Calculated properties

Compound & Space group & System & Theory & Result \\
\hline
intermetallic VPd$_8$ & I4/mmm, no. 139 & Zn$_\text{Pd}$ center (next to 10 Pd and 2 V), sublattice concentration 1/24 & HSE06 & density of states within about 0.4 eV of the Fermi energy 0.545 states/eV per atom \\
intermetallic Sc$_3$CoIn$_2$ & P4/mmm, no. 123 & neutral Va$_\text{Co}$ center, cell size N$_{atoms}$ = 24 & HISS & density of states within about 0.4 eV of the Fermi energy 0.306 states/eV per atom; spin polarization P close to the Fermi level 3.06 %; maximum local spin moment 1.808 μB \\
intermetallic HfTiPd & P4/mmm, no. 123 & - & r2SCAN & density of states within about 0.4 eV of the Fermi energy 0.678 states/eV per atom \\
Ba2ScPd4Sn3 & P-4m2 & neutral Pd vacancy (site 3 of 3), 30-atom cell & r²SCAN+SOC & density of states within about 0.4 eV of the Fermi energy 0.616 states/eV per atom \\
Hf2CSb & P63/mmc & neutral C vacancy, 32-atom cell & MS0 & density of states within about 0.4 eV of the Fermi energy 0.467 states/eV per atom \\
calcium iridium copper nitride Ca$_2$IrCuN & P4/mmm, no. 123 & - & r²SCAN+SOC & density of states within about 0.4 eV of the Fermi energy 0.349 states/eV per atom \\
intermetallic Sc$_4$CoPd$_2$Zn & R$\bar{3}$m, no. 166 & neutral Va$_\text{Pd}$ center, cell size N$_{atoms}$ = 32 & AM05 & density of states within about 0.4 eV of the Fermi energy 0.709 states/eV per atom \\
strontium platinum aluminum silicide SrPtAl$_2$Si & I4mm, no. 107 & neutral Sr$_\text{i}$ center, cell size N$_{atoms}$ = 25 & LDA & density of states within about 0.4 eV of the Fermi energy 0.340 states/eV per atom \\
strontium magnesium nitride Sr$_6$Mg$_2$N & Fm$\bar{3}$m, no. 225 & neutral Sr$_\text{i}$ center, cell size N$_{atoms}$ = 36 & r²SCAN+SOC & density of states within about 0.4 eV of the Fermi energy 0.861 states/eV per atom \\
intermetallic Ru$_{17}$PtRh$_6$ & C2, no. 5 & - & PBEsol & density of states within about 0.4 eV of the Fermi energy 0.941 states/eV per atom \\
Ti4WRu3 & P4/mmm & Zr substituting for Ti (8-fold site), 1 in 16 & PBEsol & density of states within about 0.4 eV of the Fermi energy 0.556 states/eV per atom \\
BaOsBiO6 & P312 & - & PBEsol & density of states within about 0.4 eV of the Fermi energy 0.405 states/eV per atom; spin polarization P close to the Fermi level 37.29 %; maximum local spin moment 0.513 μB \\